Computed values

According to HSE06, Ba2ZnO3 in P-3m1 has an enthalpy of formation of -1.98 eV atom⁻¹.

At the SevenNet-l3i5+D3(BJ) (machine-learned potential) level, In4GaN5 in I-4, #82 shows an enthalpy of formation of -0.13 eV atom⁻¹.

At the PBEsol level, HgCd2SSe2 in Cm, #8 shows an enthalpy of formation of -0.46 eV atom⁻¹.

At the HSE06 level, HfRuGe in Pnma, #62 (remark: doubtful: it includes the strain energy of another functional's geometry) shows an E − E(P-62m) of 23.91 meV per atom.